Calculated properties

Calculations on the point defect Bi_Mg in MgTe (magnesium telluride) (F-43m) (sublattice concentration 1/16) with mBJ yield a net magnetic moment of the simulation cell (spin only) of 1 μ_B and a maximum spin magnetic moment on a single atom of 0.318 μ_B. With PBEsol, we obtain for the point defect Pb_In in francium silver indium chloride Fr2AgInCl6 (Fm-3m) (sublattice concentration 1/4) (remark: doubtful) a net magnetic moment of the simulation cell (spin only) of 0.210 μ_B and a maximum spin magnetic moment on a single atom of 0.023 μ_B. Calculations on the point defect Mn_Au in Rb2AuBi intermetallic (Cmcm) (sublattice concentration 1/8) with r2SCAN yield a net magnetic moment of the simulation cell (spin only) of 4 μ_B and a maximum spin magnetic moment on a single atom of 4.169 μ_B. With r2SCAN+rVV10, we obtain for Na substituting for Mg in Mg3N2 (Ia-3) (1 in 24) a net magnetic moment of the simulation cell (spin only) of 1 μ_B and a maximum spin magnetic moment on a single atom of 0.367 μ_B. Calculations on the point defect Ag_In in wolframite-type indium niobate (sublattice concentration 1/4) with MS2 yield a net magnetic moment of the simulation cell (spin only) of 2 μ_B and a maximum spin magnetic moment on a single atom of 0.777 μ_B. With r2SCAN+rVV10, we obtain for the point defect Vac_N^{0} (site 5 of 6) in Ga3AlB4N8 (Cm) (calculated in a cell of 32 atoms) a net magnetic moment of the simulation cell (spin only) of 1 μ_B and a maximum spin magnetic moment on a single atom of 0.074 μ_B. With PBEsol, we obtain for Cd substituting for Cu in AgCuF6 (R-3) (1 in 4) a net magnetic moment of the simulation cell (spin only) of 0.992 μ_B and a maximum spin magnetic moment on a single atom of 0.348 μ_B. Calculations on the point defect Hg_Ga (site 2 of 2) in Ga6N3P2As (C222) (x_Hg = 8.33%) with PBEsol yield a net magnetic moment of the simulation cell (spin only) of 0.924 μ_B and a maximum spin magnetic moment on a single atom of 0.125 μ_B.